Computed values

Crystal	Space group	System	observed	Theory	Remark	Result
TiMoPt2Al4	Pmmm, No. 47	-	-	vdW-DF2	-	ΔH_f -0.6 eV atom⁻¹
La4Pd2Zn2BC	I4/mmm, No. 139	uniaxial ε_[100] = +2.4%, ε_⊥ = 0	-	PET-MAD-S 1.6 (machine-learned potential)	-	lowest ω_opt(Γ) (< 0 if imaginary) 31.08 cm-1
ordered ZrS0.5Se0.5Te	P3m1, No. 156	-	-	HSE	doubtful: it includes the strain energy of another functional's geometry	ΔH_f -1.3 eV atom⁻¹
ordered Cd0.25Zn0.75Se0.5Te0.5	R3m, No. 160	-	-	Stillinger-Weber (force field)	-	bulk elastic modulus 66 GPa
CaYPd4In2	P-6m2, No. 187	-	-	MACE-MPA-0 (machine-learned potential)	-	ΔH_f -0.8 eV atom⁻¹
TiHf3SSe7	P3m1	-	-	HSE06+D3(BJ)	-	computed lowest direct band-gap energy E_dir 0.787 eV
Ag2HgPbS2TeSe	P1, No. 1	-	-	MACE-MPA-0 (machine-learned potential)	without LO-TO splitting	highest optical phonon frequency at Γ 244 cm-1
BaPt2Au3	Cmmm	-	-	WC	-	ΔH_f -0.5 eV atom⁻¹
Y3Si2N3O4	I-4m2, No. 119	-	-	GGA-PBEsol	-	lowest ω_opt(Γ) (< 0 if imaginary) 108.6 cm-1
HgBe3S2Se2	Pmm2, No. 25	(001)-plane biaxial strain: +0.8%	-	r²SCAN	-	lowest ω_opt(Γ) (< 0 if imaginary) 30.30 cm-1; orientationally averaged electronic relative permittivity ε_r,∞ 6.260; n_∞ (orientational average) 2.502
HfTiNi2W2	Imm2	-	-	r²SCAN	doubtful: the cell and its end members may not have kept one structure	mixing energy relative to HfTiNi4 and HfTiW4 in the F-43m structure 172.7 meV per atom
CsAsO3	Pmmn, No. 59	-	-	G0W0+BSE	-	lowest direct exciton binding energy 2.262 eV; lowest optically allowed excitonic transition energy 4.858 eV; index of refraction at 589 nm (excitons included) 1.670
Al5PAs4	I-4m2	-	-	rev-vdW-DF2	-	speed of sound (shear waves, polycrystal) 3.523 km/s; Debye temperature from elastic constants 409.9 K
BaCaSiBi	Pmmm, No. 47	-	-	r²SCAN	-	lowest ω_opt(Γ) (< 0 if imaginary) -32.06 cm-1
Cs3AuC4N4	R3c, No. 161	-	-	GGA-PBEsol	-	bulk elastic modulus 11 GPa
V6NbMo	Amm2, No. 38	-	-	r²SCAN	-	crystallographic density D_x 7.262 g/cc; avg. NN distance r_NN 2.575 Å; lattice parameter along the a axis 4.327 Å; lattice constant b 6.109 Å; lattice constant c 8.556 Å; avg. NN distance at the Nb site (8 neighbors) 2.650 Å
RbKS5	Cm, No. 8	-	-	GGA-PBEsol	without LO-TO splitting	highest optical phonon frequency at Γ 489 cm-1
KNaSnF6	P312, No. 149	-	-	HSE	-	ΔH_f -2.8 eV atom⁻¹
6H-silicon carbide	P6_3mc, No. 186	-	SiC (3C, F-43m): smallest direct gap 6.0 eV (298 K)	evGW0@r2SCAN	-	computed lowest direct band-gap energy E_dir 4.193 eV
Hf2TiRuN4	P2/m	-	-	HSE	-	DOS within ~0.2 eV of E_F 0.388 states/eV per atom
InGa2B2As5	R3m, No. 160	at 6 GPa	-	r²SCAN	-	volume strain ε_V -6.336 %
HfPtSe3Te	P3m1, No. 156	-	-	rVV10	without LO-TO splitting	highest optical phonon frequency at Γ 202 cm-1
Ti2BP	P6_3/mmc, No. 194	-	-	revTPSS	-	DOS within ~0.2 eV of E_F 0.309 states/eV per atom
AgHg2GaS4	I-42m	-	-	PET-OMAD-S (machine-learned potential)	-	ΔH_f -0.4 eV atom⁻¹